Calculated properties

cubic YTiAl4 [No. 216], using the YScAl4 cell parameters
functional: DFT (PBEsol)
near-Fermi-level density of states (DOS, window half-width ≈ 0.2 eV): 0.514 states/eV per atom
orientationally averaged unscreened plasma frequency: 2.493 eV
direction-averaged ρλ: 26.40 10⁻¹⁶ Ω m²

InSc3N2As2 [P3m1]
functional: r2SCAN-L
near-Fermi-level density of states (DOS, window half-width ≈ 0.2 eV): 0.503 states/eV per atom

hexagonal CaAg3B [No. 187], using the CaPt3B cell parameters
functional: DFT (PBEsol)
near-Fermi-level density of states (DOS, window half-width ≈ 0.2 eV): 0.399 states/eV per atom
orientationally averaged unscreened plasma frequency: 5.942 eV
unscreened plasma energy in the basal plane: 4.040 eV
c-axis Drude plasma frequency: 8.559 eV
direction-averaged ρλ: 11.23 10⁻¹⁶ Ω m²
product of resistivity and electron mean free path in the ab plane: 21.59 10⁻¹⁶ Ω m²

cubic Ir3Co [No. 221], using the Ir3Rh cell parameters
functional: rSCAN
near-Fermi-level density of states (DOS, window half-width ≈ 0.2 eV): 1.015 states/eV per atom
spin polarisation of the electronic states near the Fermi level: -8.17 %
highest spin moment of any atom: 2.050 μB

tetragonal Ag4Pd4Ge [No. 139]
functional: HSE12s
near-Fermi-level density of states (DOS, window half-width ≈ 0.2 eV): 0.322 states/eV per atom

LiMoOsGa [F-43m]
functional: DFT (PBEsol)
near-Fermi-level density of states (DOS, window half-width ≈ 0.2 eV): 0.135 states/eV per atom
G_VRH: 85.56 GPa
Hill Young's modulus E_H: 225.4 GPa
c11: 268.0 GPa
c12: 174.4 GPa
c44: 128.0 GPa

cubic LiMoOsAl [No. 216], -2.4% (001) biaxial strain
functional: DFT (LDA)
near-Fermi-level density of states (DOS, window half-width ≈ 0.2 eV): 0.130 states/eV per atom
energy difference ΔE with respect to the unstrained lattice: 13.20 meV/atom
average of the two in-plane principal stresses (tension taken as positive): -6.386 GPa

tetragonal Au5AgGa [No. 123]
functional: DFT (r2SCAN)
remark: doubtful
near-Fermi-level density of states (DOS, window half-width ≈ 0.2 eV): 0.323 states/eV per atom

Hf4Al2CF [P-3m1], on the lattice of Hf4Al2CN
functional: DFT (LDA)
near-Fermi-level density of states (DOS, window half-width ≈ 0.2 eV): 0.388 states/eV per atom

V2CuSi [P4/mmm], on the lattice of V2CuAl
functional: LDA (VWN)
near-Fermi-level density of states (DOS, window half-width ≈ 0.2 eV): 0.589 states/eV per atom

Al3TiRh4 [P4/mmm]
functional: vdW-DF
near-Fermi-level density of states (DOS, window half-width ≈ 0.2 eV): 0.534 states/eV per atom

trigonal Ga3AsN2 [No. 156]
functional: optPBE-vdW
near-Fermi-level density of states (DOS, window half-width ≈ 0.2 eV): 0.131 states/eV per atom